Simulation summary

baddeleyite-type HfO₂, native oxygen interstitial, +1 charge state, S = 1/2, symmetry close to C1
functional: DD-PBE0 on HSE06 geometries
net spin on all the Hf atoms: -0.03 electrons
net spin on all the O atoms: 1.02 electrons